DFT results

formula  space group  system  functional  remark  result  observed
Pt2Se3Te  P3m1  -  PW91  -  average DOS within approximately ±0.2 eV of the Fermi level 0.309 states/eV per atom  -
tetragonal Pt$_{2}$Si  -  -  DFT-PBEsol  -  ΔH$_{f}$ -0.8 eV per atom  formation enthalpy = -213 kJ/mol (298 K)
D019 WIr$_{3}$(0001) slab  -  8.8 Å film  DFT (r2SCAN)  -  work function φ 5.4 eV  -
ordered Al$_{1.5}$Ga$_{0.5}$NAs  Fmm2  -  DFT-PBEsol  -  average DOS within approximately ±0.4 eV of the Fermi level 0.163 states/eV per atom; mixing enthalpy with respect to P$\bar{4}$m2 Ga$_{2}$NAs and P$\bar{4}$m2 Al$_{2}$NAs -2.961 meV per atom  -
Cu2Al3  P-3m1  Zn substituting for Al (11-fold site), under +1.6% of biaxial strain in the (0001) plane, 1 in 27  DFT (r2SCAN)  -  average DOS within approximately ±0.4 eV of the Fermi level 0.248 states/eV per atom  -
PbSrHfTiO$_{6}$  Pmm2  point defect F$_{\mathrm{O}}$ (next to 2 Hf), 4.17% F  DFT-PBE  -  calculated largest gap near E$_{F}$ 2.683 eV; calculated E$_{gap}$ (HOMO-LUMO) 0.000 eV  -
ScInF6(10-10) surface  R-3, rhombohedral  8.1 Å thin film  DFT-PBE  doubtful: the cells may differ in a second way, such as a distortion that only some of them made, so their differences needn't come from the stated change  electron affinity χ 5.1 eV  -
BiSb3S3Te3  P1  neutral Li interstitial, 30-atom cell, from the pure elements  PET-OMat-S+D3(BJ) (machine-learned potential)  -  energy of formation -1.2 eV  -
Li$_{2}$GeSeS$_{2}$  Cc  -  PET-MAD-S 1.6 (machine-learned potential)  -  ΔH$_{f}$ -1.0 eV per atom  -
ordered Sc$_{0.8}$In$_{0.2}$N(1 1 0) slab  I4/mmm  9.1 Å film  revPBE  -  electron affinity χ 2.6 eV  -
TaNb2C3  I4/mmm  (001) surface, 20.2 Å film  DFT-PBE  -  average DOS within approximately ±0.2 eV of the Fermi level 0.328 states/eV per atom  -
B$_{4}$PN$_{3}$  P$\bar{4}$3m  -  DFT-PBE  -  CBM effective mass 0.36 m₀  -
intermetallic YNb$_{2}$V$_{4}$Sn$_{6}$  C222  -  DFT (r2SCAN)  -  crystallographic density D$_{x}$ 7.806 g/cm3; average nearest-neighbor distance 2.841 Å; lattice parameter along the a axis 5.601 Å; b lattice parameter 9.660 Å; c 9.364 Å; average bond length from Nb to its 10 closest atoms 2.839 Å  -
ordered Ga$_{0.5}$Al$_{0.5}$Te  P3m1  2D slab, 2 layers  MS2  -  electron affinity χ 3.8 eV  -
orthorhombic PdSi(0 0 1) slab  -  12.2 Å film  PET-OMAD-S (machine-learned potential)  -  surface energy 1.7 J/m^2  -
KF  Fm-3m  (001) surface, 8.1 Å film  DFT-PBE  -  calculated electronic band gap 5.1 eV  bulk KF (Fm-3m): band gap = 10.8 eV